Computed values

ZrTi2Pd5 in Imm2 by HSE06 hybrid DFT (remark: doubtful: it includes the strain energy of another functional's geometry) -> formation energy referenced to the P4/mmm phases of Ti3Pd5 and Zr3Pd5 12.78 meV atom⁻¹